{"compound": "ZnMg3SeTe3", "space_group": "Pmm2", "method": "r²SCAN", "formation energy [eV per atom]": -1.0}
{"compound": "FeSbS", "space_group": "Pmn2₁, no. 31", "method": "HSE", "density of states within about 0.2 eV of the Fermi energy [states/eV per atom]": 0.199, "spin polarization near the Fermi level [%]": 47.19, "highest spin moment of any atom [μB]": 1.536}